Simulation summary

| crystal | case | theory | height of H above the clean surface's top atoms [Å] | displacement of H from the lattice site [Å] | distance from H to the nearest Rh [Å] | Bader charge of H [e] | largest displacement of a host atom [Å] |
|---|---|---|---|---|---|---|---|
| single hydrogen solute atom on a substitutional site 1.2 Å below the (110) surface of rhodium | H sits at the side of the vacancy, whose formation is included | rev-vdW-DF2 | 0.39 | 1.80 | 1.78 | -0.15 | 0.26 |